| formula | space group | functional | volume per atom [Å3/atom] |
|---|---|---|---|
| Zn2VAsO7 | C2/m | DFT (PBEsol) | 12 |